Formula	Symmetry	Method	Result
Ba2Ag3Au4In	P-4m2	r2SCAN	absolute value of the nuclear quadrupole coupling constant of indium 70.9 MHz; In NQR frequency ν_NQR (highest line) 11.8 MHz
K₂LiSe₄Ta	No. 70	r2SCAN+rVV10	absolute value of the nuclear quadrupole coupling constant of lithium 0.045 MHz; Li NQR frequency ν_NQR (highest line) 0.023 MHz; principal EFG component Vzz at the Ta site 5.53 ×10²¹ V/m²; ηQ(Ta) 0.04; absolute value of the nuclear quadrupole coupling constant of tantalum 424 MHz; Ta NQR frequency ν_NQR (highest line) 90.8 MHz